V2AlC [R3m] / BLYP / DOS near E_F (about ±0.2 eV): 0.559 states/eV per atom / Fermi velocity averaged over the Fermi surface: 3.095 10⁵ m/s
V5Se4 [I4/m], +3% uniaxial strain along [100] / PET-OMAD-S (machine-learned potential) / E_strain: 5.688 meV per atom / uniaxial stress (tension positive): 3.948 GPa
S8Sn2TaW [P3m1] / DFT (LDA) (remark: doubtful: it includes the strain energy of another functional's geometry) / formation energy: -0.60 eV atom⁻¹
Hf2Se7TeZr2 [Pm] / BEEF-vdW / formation energy: -1.27 eV atom⁻¹
Ga2CS [I-42d] / MS2 / electron effective mass m*: 0.35 m0
Ba2FeO6Pt [Fm-3m], +0.8% biaxial strain parallel to (110) / DFT-PBEsol / magnetization M: 0.53 Bohr magnetons per atom
S8O [Pca21] / GW (G0W0 from r2SCAN) / calculated minimum vertical band gap: 3.964 eV
ordered MgSe0.125Te0.875 [Pmm2], uniaxial strain ε = +1.5% along [010] / DFT-r2SCAN / electron effective mass m*: 0.23 m0
Ta5Ru [C2/m] / MACE-MPA-0 (machine-learned potential) / formation energy: -0.20 eV atom⁻¹
C8Si6TaV [Pm], uniaxial strain ε = +1.5% along [100] / DFT-r2SCAN / magnetization M: 0.07 Bohr magnetons per atom
YOs2 [Fd-3m] / DFT-PBEsol / volume: 17.6 A^3/atom
La3N3Ni [P4/mmm] / DFT-HSE06 / formation energy: -1.21 eV atom⁻¹